DFT results

formula & symmetry & case & functional & remark & result & experimental value \\
\hline
magnesium hafnate & R-3, #148 & neutral Mg-on-Hf antisite defect, 70-atom simulation cell & DD-r2SCANH & - & calculated maximum bandgap in the neighbourhood of the Fermi energy 5.266 eV; total magnetization of the cell 2 μ_B; largest atomic spin magnetic moment 0.467 μ_B & - \\
BaZrGeO5 & C2/c, #15 & substitutional Al impurity at the Ge site, sublattice concentration 1/4 & r2SCAN meta-GGA & - & calculated maximum bandgap in the neighbourhood of the Fermi energy 3.544 eV; calculated ε(lowest unoccupied) − ε(highest occupied) 0.737 eV & - \\
Ba3Mg2In7 & C2/m, #12 & neutral In vacancy (7-fold site), 36-atom simulation cell & r2SCAN meta-GGA & - & average nearest-neighbor outward relaxation at the defect site -0.037 Å; largest atomic shift in the host crystal 0.151 Å & - \\
15R-zinc sulphide & - & substitutional Te impurity at the S site (site 1 of 5), sublattice concentration 1/15 & HSE06 hybrid DFT & - & calculated maximum bandgap in the neighbourhood of the Fermi energy 2.952 eV; calculated ε(lowest unoccupied) − ε(highest occupied) 2.952 eV & undoped ZnS (zincblende, F-43m): band gap 3.54 eV (300 K, direct) \\
KMoPO5Cl(100) slab & P4/nmm, #129 & t_film = 6.4 Å & r2SCAN meta-GGA & - & largest atomic spin magnetic moment 0.488 μ_B & - \\
RbTlIn2Cl4 & P2/m, #10 & substitutional Cs impurity at the Rb site, sublattice concentration 1/4 & BEEF-vdW & - & substitution energy E_sub 0.01 eV & - \\
BaRuV2O8(10-10) slab & P-3m1, #164 & t_film = 14.3 Å & r2SCAN meta-GGA & - & surface energy per unit area 1.35 J m-2 & - \\
Mg5In2Ga & C2/m, #12 & neutral Ga vacancy, 32-site supercell, all Δμ = 0 relative to the elemental phases & r2SCAN meta-GGA & doubtful & formation energy 1.53 eV & - \\
GaAlNAs(110) slab & P222_1, #17 & t_film = 10.7 Å & DFT (PBEsol) & - & surface energy per unit area 0.40 J m-2 & - \\
HfIn7Bi8 & Imm2, #44 & pair arrangement: intermediate & HSE06 hybrid DFT & - & density of states within about 0.4 eV of the Fermi energy 0.346 states/eV per atom & - \\
La8Sb5Te & I-4, #82 & substitutional Mo impurity at the Sb site (site 2 of 2), sublattice concentration 1/10 & r2SCAN meta-GGA & - & lattice parameter a 9.724 Å; c lattice constant 9.671 Å; mean dopant-site bond length (CN = 8) 3.165 Å; change in cell volume per atom -0.198 % & - \\
ZrSnSe4 & Pmn2_1, #31 & 2D sheet, 1-layer & rVV10 & - & ΔHf -0.65 eV per atom & - \\